Simulation summary

Compound & Case & Functional & Result \\
\hline
hydroxylated MgO(111), with 13.1 bridging OH per nm² & recoil ejection of H from the surface, outermost H atom with 1 H-O bond to the surface, 5.644 eV recoil along the outward surface normal, 0.91 nm² cell, 0 K, single trajectory & r²SCAN molecular dynamics & H kinetic energy perpendicular to the surface at 1.81 fs 2.99 eV; H kinetic energy perpendicular to the surface at 4.72 fs 0.96 eV; H kinetic energy perpendicular to the surface at 9.66 fs 0.38 eV; H kinetic energy perpendicular to the surface at 16.9 fs 0.21 eV \\
Si(100)(2×1) with H–Si–Si–H dimers after taking up 2.5 × 10¹⁴ HF/cm² & recoil ejection of H from the surface, single trajectory, H bonded to 1 surface Si atom and 0.31 Å lower than the highest atom, given 3.707 eV of kinetic energy along the outward normal, 1.18 nm² supercell, T = 0 K & r²SCAN molecular dynamics & H kinetic energy perpendicular to the surface at 2.14 fs 2.58 eV; H kinetic energy perpendicular to the surface at 4.96 fs 1.15 eV; H kinetic energy perpendicular to the surface at 9.24 fs 0.50 eV; H kinetic energy perpendicular to the surface at 15.34 fs 0.25 eV \\